{"compound": "Cd-doped polar orthorhombic HfO2 (Pca2₁) with Cd on 6.25% of cation sites and charge-compensating vacancies on 3.12% of O sites", "system": "zero stress, one Hf30Cd2O62 special quasirandom structure (SQS)", "method": "hybrid DFT (HSE06)", "remark": "not checked against measurements", "a lattice parameter [angstrom]": 5.249, "lattice parameter b [angstrom]": 5.034, "cell length c [angstrom]": 5.100}
{"compound": "amorphous InGaZnO4", "system": "In atom (bonded to 6 O; 3.76 Å from the defect) at interstitial H (charge -1; as a hydroxyl; nearest metals Zn at 2.4 Å, Ga at 2.4 Å, Zn at 2.7 Å, In at 3.1 Å and In at 3.3 Å)", "method": "HSE06 on r²SCAN geometries", "remark": "such values missed their lab check, which had only other elements; a learned potential made the glass; metals trap two of the electrons, and in HSE06 such forms are almost never as stable as charge +1; includes a lasting rearrangement of the glass", "QCC C_Q for In-115 [MHz]": -274}
{"compound": "one N atom on free-standing pristine hexagonal bilayer SiO2", "system": "at its deepest site", "method": "r²SCAN+rVV10", "remark": "a lower state that displaces an atom of the sheet isn't counted", "net spin magnetisation [μ_B]": 3}
{"compound": "amorphous multicomponent oxide with In, Ga and Zn cations in a mole ratio of 5:1:6", "system": "O atom (neighbours Zn at 1.93 Å (which has 4 O), Zn at 1.94 Å (5 O), Zn at 1.94 Å (4 O), Zn at 2.10 Å (5 O)), pristine structure from quench run 1, 1 eV line broadening, absolute energy scale set by the measured peak of ZnO", "method": "LAK with a full core hole on r²SCAN geometries", "remark": "not checked against measurements; a learned potential made the glass", "oxygen K-edge photoabsorption cross section at peak 1 of 2 [Mb]": 1.24, "σ_abs at O K-edge peak 2 of 2 [Mb]": 1.05}
{"compound": "TS2 (TaO(OH)2-OTaO(OH)2 + H2SO4, Ta–O cleavage, Ta2O5 cluster model, aq.)", "system": "3 further explicit waters, etchant at 1 mol/L, its parts already together, a path on which the metal first binds the new group; at this point: H transfer", "method": "B3LYP-D4/C-PCM", "Ta–O distance to the leaving group [angstrom]": 2.098, "imag. freq. (abs. value) [cm⁻¹]": 978}
{"compound": "SiC (silicon carbide)", "space_group": "P6_3mc", "system": "primary C recoil, 4H polytype, PKA on one of the inequivalent sites with 4 Si nearest neighbors, 192-atom supercell at 0 K, recoil toward a bonded neighbor about 3° off that bond axis, 3° from the closest bond direction, 68° from the c axis, impact parameter 0.1 Å with the Si atom 1.9 Å ahead, single trajectory at a PKA energy of 42.8 eV", "method": "PBEsol on r²SCAN geometries", "remark": "not checked against measurements", "stored energy E_stored of the displacement damage after structural relaxation [eV]": 14.98}
{"compound": "reaction RhF6(g) + B2H6(g) → Rh(s) + 2 BF3(g) + 3 H2(g)", "method": "ωB97M-V with measured sublimation enthalpies", "remark": "this method missed its lab check", "change in enthalpy on reaction, ΔH, at 298 K [eV]": -17.31}
{"compound": "substitutional N at the O site in a-InGaZnO with In:Ga:Zn = 5:1:3", "system": "parent site O, CN = 4: Zn 2.10 Å, In 2.10 Å, In 2.12 Å, In 2.33 Å, Fermi level: CBM, references: ½N2, ½O2", "method": "hybrid DFT (HSE06)", "remark": "a learned potential made the glass; not checked against measurements, and a related check on crystals missed; one site in one model", "energy required to form the defect in charge state +1 [eV]": 5.99, "energy required to form the defect in charge state -1 [eV]": 4.07}
{"compound": "free-standing (101) slab of tetragonal (P42/nmc) HfO2 with 5 cation layers", "system": "indexing cell 3.6 Å × 3.6 Å × 5.2 Å, HCl uptake of 1 per 45 Å² per side", "method": "r²SCAN+rVV10", "remark": "the same calculation in HSE06 missed its lab check; sensitive to the arrangement of H; the k-mesh can miss a band edge", "ionization energy from the bulk VBM averaged over both surfaces [eV]": 8.14}
{"compound": "wurtzite GaN", "space_group": "P63mc", "system": "Al migration by the interstitial mechanism, path: the lowest for long-range travel within one plane, charge +1", "method": "hybrid DFT (HSE06)", "remark": "not checked against measurements", "barrier height for migration [eV]": 1.43}
{"compound": "the gas-phase dissociative electron attachment e⁻ + RhH(CO)4 → Rh(CO)4 + H⁻", "method": "PBE0-D3(BJ)//ωB97X-D3(BJ)", "remark": "not checked against measurements", "thermochemical threshold at 0 K [eV]": 2.14}
{"compound": "the gas-phase dissociative ionization e⁻ + HfCl(NMe2) → HfCl⁺ + NMe2 + 2 e⁻", "method": "PBE0-D3(BJ)//ωB97X-D3(BJ)", "remark": "not checked against measurements; the spin-orbit correction may lower a closed shell slightly too much", "thermochemical threshold at 0 K [eV]": 10.92}
{"compound": "electron-induced heterolytic cleavage TaO2I → TaO2⁺ + I⁻ in the gas phase", "method": "PBE0-D3(BJ)//ωB97X-D3(BJ)", "remark": "not checked against measurements", "thermochemical threshold at 0 K [eV]": 8.92}
{"compound": "epsilon-NiIn", "system": "monocrystalline with (11-20) top facet, current flow along [0001], zero surface specularity", "method": "r²SCAN + a Boltzmann size-effect model", "remark": "not checked against measurements; its bulk resistivity comes from a calculation that missed its lab check", "film resistivity ρ at t = 5 nm, T = 295 K [μΩ·cm]": 7.05, "film resistivity ρ at t = 10 nm, T = 295 K [μΩ·cm]": 5.41, "film resistivity ρ at t = 20 nm, T = 295 K [μΩ·cm]": 4.46}
{"compound": "interstitial O in amorphous In-Ga oxide (In:Ga = 1:2)", "system": "at a site where it rests at charge 0 as a peroxide ion, with O bonded to Ga at 2.01 Å, Ga at 2.10 Å, In at 2.45 Å, and O bonded to Ga at 1.94 Å, In at 2.33 Å", "method": "DFT (r2SCAN)", "remark": "a learned potential made the glass; not checked against measurements, and a related check on crystals missed; a single hole may be bound too weakly; one site in one model", "defect correlation energy U_eff [eV]": -0.60}
{"compound": "substrate-free Hf0.5Zr0.5O2 film with a thickness of 8 cation layers, cut parallel to the (011) plane of the polar Pca21 crystal", "system": "polar along c, Hf and Zr ordered in alternate layers, after adsorption of 4 H2O on each face of the 37 Å² cell", "method": "r²SCAN+rVV10", "remark": "not checked against measurements", "average bond length d_avg in cation layer 1 counted from the face on the positive side of the polarization [angstrom]": 2.122, "average bond length d_avg in cation layer 2 counted from the face on the positive side of the polarization [angstrom]": 2.138, "average bond length d_avg in cation layer 3 counted from the face on the positive side of the polarization [angstrom]": 2.127, "average bond length d_avg in cation layer 4 counted from the face on the positive side of the polarization [angstrom]": 2.128, "average bond length d_avg in cation layer 5 counted from the face on the positive side of the polarization [angstrom]": 2.121, "average bond length d_avg in cation layer 6 counted from the face on the positive side of the polarization [angstrom]": 2.132}
{"compound": "alpha-alumina", "system": "(C(Al) + C(O)) complex, charge -3, atom: Al with 6 O at 1.83 to 2.29 Å and 1 C at 2.06 Å, 2.1 Å from the defect", "method": "DFT (r2SCAN)", "QTAIM atomic charge of Al in the ground state [e]": 2.50, "Al Bader charge variation ΔQ with respect to the perfect lattice [e]": -0.01}
{"compound": "L12 Al3Zr(111) with 16.4 O atoms per nm², deposited at random and annealed", "system": "ensemble average over 2 supercells, each 116 Å² in surface area", "method": "DFT (r2SCAN)", "remark": "not checked against measurements; a wider cell would probably scatter more", "fraction of reflected electrons with conserved in-plane wavevector": 0.58, "fraction of electrons reflected into a different band": 0.22}
{"compound": "TiF2(ads) → TiF(ads) + F(ads) on Ti5Si3(0001) with mixed Si/Ti termination", "method": "rev-vdW-DF2", "remark": "this method missed its lab check; the program warned about an electronic state", "activation energy (Ea) relative to the adsorbed reactant state [eV]": 0.70}
{"compound": "reaction Ni(CH2CHCH2)Cp(g) + SiH2I2(g) → NiSi(s) + 8/5 CpH(g) + 1/5 H2(g) + 2 HI(g)", "method": "ωB97M-V with measured sublimation enthalpies and rev-vdW-DF2's formation energy of the solid", "remark": "this method missed its lab check", "change in enthalpy on reaction, ΔH, at 298 K [eV]": -0.80}
{"compound": "polar orthorhombic (Pca21) ZrO2 with Ca on 3.12% of the cation sites and compensating vacancies on 1.56% of the O sites", "system": "stress-free, one quasi-random Zr31CaO63 cell", "method": "r²SCAN+rVV10", "crystal volume per cation-sublattice site [Å³]": 34.07, "mean polar shift of the anions from ideal fluorite positions [angstrom]": 0.276}
{"compound": "a 6-atom Rh cluster on monolayer MoS2", "system": "lowest form found, unreacted with the surface", "method": "DFT (PBEsol)", "remark": "the same calculation in r2SCAN+rVV10 missed its lab check", "Eb = [n E_adatom/slab − E_cluster/slab − (n − 1) E_slab]/n [eV]": 0.86, "detachment energy of one atom to an isolated adatom [eV]": 1.41, "energy per atom relative to the bulk metal [eV]": 1.96, "average binding energy per atom of the supported cluster, free-atom reference (positive = bound) [eV]": 4.71, "fragmentation energy into adsorbed clusters of 4 and 2 atoms [eV]": 1.69}
{"compound": "W(110) (clean surface)", "system": "reaction [C5H7O2]* + MoCp2H2 → H* + [C5H7O2]MoH(C5H5)2* (MoCp2H2 = bis(cyclopentadienyl)dihydridomolybdenum) at a full inhibitor layer of acetylacetone (enol) (bound by Hacac → C5H7O2* + ½ H2; 2.7 per nm²), 1.48 nm² surface unit cell, gas-phase pressure of 10 Pa", "method": "transition-state theory on optB88-vdW//r²SCAN+rVV10", "remark": "not checked against measurements; from a constrained structure, not a true saddle; with estimated vibrations", "log10 k_fwd (k_fwd in s⁻¹, adsorbed reactant) at 250 °C": -40.1}
{"compound": "pair of neutral He and Cd atoms in vacuum", "system": "pair energy minus the sum of the isolated-atom energies, lowest state found", "method": "scalar-relativistic Hartree-Fock", "remark": "not checked against measurements", "interaction energy ΔE_int at 0.3 Å [eV]": 848.7, "interaction energy ΔE_int at 0.35 Å [eV]": 585.9, "interaction energy ΔE_int at 0.4 Å [eV]": 412.7, "interaction energy ΔE_int at 0.45 Å [eV]": 297.3, "interaction energy ΔE_int at 0.5 Å [eV]": 219.2, "interaction energy ΔE_int at 0.6 Å [eV]": 127.3}